compound & symmetry & system & method & min. Si-N distance at max. stress (neighbors defined at zero strain) [angstrom] & length of the longest original Si–N bond at the stress maximum [angstrom] & min. Si-O distance at max. stress (neighbors defined at zero strain) [angstrom] & length of the longest original Si–O bond at the stress maximum [angstrom] \\
\hline
Si2N2O & Cmc21 & sinoite structure, axes c < b < a, in shear on (001) along [010], other stresses relaxed & r²SCAN & 1.68 & 1.80 & 1.61 & 1.64 \\